First-principles data

| crystal | system | method | remark | result |
|---|---|---|---|---|
| SiH2(NHtBu)2 adsorbed on β-Si3N4(0001) with 6.0 F and 6.0 NH per nm² | undissociated, 0.67 molecules/nm² | ωB97M-V//r2SCAN+rVV10 | not checked against measurements | adsorbate binding energy E$_b$ (more negative = stronger binding) -0.79 eV |
| alpha-Al$_2$O$_3$ | point defect P$_{Al}$, charge -1, spin 1/2, about C3 symmetry, nucleus: Al with 6 O at 1.84 to 1.98 Å, 3.19 Å from the atom with the most spin, mean of 3 alike | r2SCAN on HSE06 geometries | - | ²⁷Al quadrupolar coupling constant -3.81 MHz; Voronoi atomic spin population ρ 0.000 electrons |